Computed values

Cu₂ScGeP (I4mm) was studied in MS-B86bl, where its electronic density of states near the Fermi level (within about 0.2 eV) equals 0.471 states/eV per atom.
AgInSTe (R3m) was studied in DFT (PBEsol), where its atomic volume equals 29 Å^3/atom.
SnSi5 (R32) was studied in DFT (PBEsol), where its arithmetic mean of the Voigt and Reuss shear moduli equals 50.86 GPa, its Hill-averaged Young's modulus equals 126.1 GPa, its elastic stiffness constant C11 equals 157.5 GPa, its elastic stiffness constant C12 equals 48.20 GPa and its elastic stiffness constant C13 equals 32.49 GPa.
Within rVV10, ordered ZrS₀.₂Se₁.₈ (P3m1) (-3% biaxial strain in the (0001) plane, other dimensions held) (remark: doubtful: two programs disagree under rVV10) is found to have a strain energy Es of 20.46 meV/atom.
PdCo₂Fe₅ (R3m) was studied in DFT (PBEsol), where its atomic volume equals 12 Å^3/atom.
Cd₃Be₂SSe₄ (I4̄m2) was studied in DFT (PBEsol), where its ΔEf equals -0.6 eV atom⁻¹.
Within PBEsol+DMFT, RbTiBr3 (P63/mmc) (-0.8% biaxial strain in the (11-20) plane) is found to have a max. long-lived d moment (PM state) of 1.431 Bohr magnetons, a largest instantaneous d-electron local moment of 1.861 Bohr magnetons and a mass enhancement m*/m of 3.830.
Within r2SCAN meta-GGA, ordered MgGeP₁.₅As₀.₅ (Pm) is found to have a shortest Ge–X distance (X in the first shell) of 2.223 angstrom and a d_max from Ge to its first coordination shell of 2.581 angstrom.
Within PET-MAD-S 1.6 (machine-learned potential), IrTiZr (Imma) (-0.5% biaxial strain in the (001) plane) is found to have a strain energy Es of 0.498 meV/atom and a mean in-plane stress σ∥ (positive = tensile) of -0.873 GPa.
Within r2SCAN meta-GGA, In₅CuPd₄ (P3m1) (-1% biaxial strain in the (0001) plane) is found to have an electronic density of states near the Fermi level (within about 0.2 eV) of 0.413 states/eV per atom, a strain energy Es of 0.648 meV/atom and a mean in-plane stress σ∥ (positive = tensile) of -0.585 GPa.
Within AM05, BiBaSe₂F (P4/nmm) (remark: doubtful: it includes the strain energy of another functional's geometry) is found to have a ΔEf of -1.8 eV atom⁻¹.
Within DFT (PBEsol), ordered Rb₀.₅K₀.₅AgCl₃ (P1̄) (at 2 GPa) is found to have an atomic volume of 25 Å^3/atom.